N12 predicts that PdPtAgAl [I4/mmm] (on the lattice of PdPtAgGa) has a density of states within about 0.2 eV of the Fermi level of 0.290 states/eV per atom.

PET-OMAD-S (machine-learned potential) predicts that MoZrTaP3 [R3, #146] has a bulk modulus of 180 GPa.

DFT (PBEsol) gives Co3PtN [Pm-3m] (-2% biaxial strain in the (001) plane) (remark: without LO-TO splitting) a highest zone-center phonon frequency of 650 cm-1.

DSH gives ZnCaLi2Sb2 [P-4m2, #115] a theoretical band gap of 1.27 eV.

DFT (r2SCAN) predicts that W5Ta3N8 [C2/m, #12] has a density of 15.87 g/cm³, a mean distance to the nearest neighbour of 2.194 Å, a lattice constant a of 9.855 Å, a lattice constant b of 5.746 Å, a lattice constant c of 5.815 Å and a β of the conventional cell of 90.07 °.

DFT (r2SCAN) predicts that Ir9NbTi2 [P-3m1, #164] has a density of states within about 0.4 eV of the Fermi level of 0.558 states/eV per atom, a shear modulus (Hill average) of 200.3 GPa, a Young's modulus (Hill average) of 499.4 GPa, a highest zone-centre vibration of the computed cell of 258.1 cm⁻¹, an energy of mixing from TiIr3 and NbIr3 in the Pm-3m structure of -10.94 meV/atom and a Poisson's ratio (Hill average) of 0.246.

SevenNet-l3i5 (machine-learned potential) gives MnSi2 [P4/mmm, #123] an elastic constant C44 of 26.99 GPa, a Poisson's ratio (Hill average) of 0.427, a longitudinal speed of sound in a polycrystal of 7.382 km/s, a transverse speed of sound in a polycrystal of 2.632 km/s and an elastic Debye temperature of 378.8 K.

DFT (r2SCAN) predicts that InLi2RbBrCl5 [P1, #1] has a formation energy of -1.83 eV/atom.

EAM (force field) predicts that Pt4Cu [Fmmm, #69] has a volume of 14.2 Å³/atom.

DFT (r2SCAN) predicts that monoclinic Ga2S3 [Cc] (at 4 GPa) has a lowest optical phonon at the zone centre (negative if imaginary) of 72.60 cm⁻¹, a mean electronic relative permittivity of 5.808 and a long-wavelength refractive index (mean over directions) of 2.410. In experiments on Ga2S3 (γ, F-43m) at ambient pressure, the electronic permittivity is 5.8 (298 K, infrared reflectivity).

DFT-LDA predicts that PdBaSiGe2 [I4mm, #107] has a volume of 20.0 Å³/atom.

DFT (PBEsol) gives AgK2F5 [P4/mmm, #123] a formation energy of -1.93 eV/atom.

DFT (PBEsol) predicts that Ag2PdSc3 [P4/mmm, #123] has a resistivity times mean free path, ρλ (in the basal plane) of 9.071 10⁻¹⁶ Ω m², a resistivity times mean free path, ρλ (along c) of 11.19 10⁻¹⁶ Ω m², a Poisson's ratio (Hill average) of 0.354, a longitudinal speed of sound in a polycrystal of 4.630 km/s, a transverse speed of sound in a polycrystal of 2.199 km/s and an elastic Debye temperature of 277.5 K.

DFT (r2SCAN) predicts that AgPt2 [I4/mmm, #139] has a resistivity from phonons at 300 K (in the basal plane) of 15.00 μΩ cm, a resistivity from phonons at 300 K (along c) of 24.63 μΩ cm, an electron-phonon coupling constant λ of 0.459 and an electrons' mean free path at 300 K of 6.165 nm.

hybrid DFT (HSE06) gives TiZn5 [P2/m] a theoretical band gap of 0.00 eV.

rVV10+U+SOC predicts that MgMnC2O6 [R-3, #148] has a net magnetic moment of 0.50 μB/atom.

hybrid DFT (HSE06) predicts that Y2In2AlN5 [R-3m] (+4.5% shear strain between [0001] and [11-20]) has a theoretical smallest direct gap of 2.600 eV.

MS1 predicts that HgZnCuBS4 [I-4, #82] (remark: doubtful: it includes the strain energy of another functional's geometry) has a formation energy of -0.39 eV/atom.

optB88-vdW predicts that AlNiAuTi [F-43m, #216] has a volume of 14.9 Å³/atom.

DFT (r2SCAN) gives VHfI6 [P-31m, #162] (remark: not the ground state) a mean electron effective mass of 0.79 m_e.

hybrid DFT (HSE06) predicts that CuLiTi4 [Cmmm, #65] has a density of states within about 0.4 eV of the Fermi level of 0.461 states/eV per atom.

PET-OMAD-S (machine-learned potential) predicts that Zn5Sr [F-43m, #216] has a lowest optical phonon at the zone centre (negative if imaginary) of 68.27 cm⁻¹.

Stillinger-Weber (force field) gives ZnHg3S3Te [R3m, #160] a volume of 25.7 Å³/atom.

hybrid DFT (HSE06) predicts that CoB [Cmcm] (+3.38% shear strain between [010] and [100]) has a theoretical band gap of 0.00 eV. Measurements on unstrained CoB (Pnma) find a band gap of 0 eV (a metal, no gap).

rVV10 predicts that VCu2TeS3 [Cm, #8] (remark: without LO-TO splitting) has a highest zone-center phonon frequency of 446 cm-1.

DFT (PBEsol) gives RuMgTe [F-43m, #216] (remark: doubtful) a phonon-limited resistivity at 300 K of 101.5 μΩ cm.

r2SCAN+SOC gives Cd2Ca3P4 [C2/m, #12] (remark: doubtful: it includes the strain energy of another functional's geometry) a formation energy of -0.92 eV/atom.

DFT (PBEsol) gives ZrNb3N4 [Pm-3m] a density of states within about 0.4 eV of the Fermi level of 0.452 states/eV per atom.

DFT (PBEsol) predicts that Al4Ga2N3As3 [Pmm2, #25] has a lowest optical phonon at the zone centre (negative if imaginary) of 54.52 cm⁻¹.

BEEF-vdW gives Ba2NbSnO6 [Fm-3m] a formation energy of -2.58 eV/atom.

DFT (r2SCAN) predicts that AuSb2 [Pnnm, #58] has a density of states within about 0.4 eV of the Fermi level of 0.403 states/eV per atom and a highest zone-centre vibration of the computed cell of 163.4 cm⁻¹.

PET-OMat-S (machine-learned potential) gives Ga3Pd [Cmcm, #63] a formation energy of -0.25 eV/atom.